First-principles data

ωB97M-V/SMD//B3LYP-D4 predicts that the aqueous cleavage of the Si-Ge bond of Si(OH)-Ge at a corner of a ten-atom cage cut from silicon and capped with H, as on a (111) face, with Si elsewhere (a cluster model of SiGe) by F⁻ (plus 3 explicit H2O, etchant conc. 1 M, proceeding associatively) (remark: this method missed its lab check; no saddle was found, so a constrained structure stands in for it) has a Gibbs free energy of TS2 (Si–Ge bond cleavage) relative to the separated reactants at 25 °C of 35.0 kJ mol⁻¹.

ωB97M-V/C-PCM//B3LYP-D4 predicts that the aqueous oxidation of the Si-Si bond of Si(OH)3-SiH2PH2 (a cluster model of phosphorus-doped silicon) by H2O2 (3 further explicit waters, etchant at 1 mol/L, multistep oxidation) (remark: this method missed its lab check; in ωB97M-V/SMD it lies below a neighboring minimum, so is no barrier from that side) has a Gibbs energy ΔG of transition state 2 (transfer of hydrogen) relative to the infinitely separated reactants at 25 °C of 63.8 kJ mol⁻¹.